Compound	Space group	Method	Net moment [μB/atom]
VMnFeIr	F-43m, no. 216	DFT-r2SCAN	1.25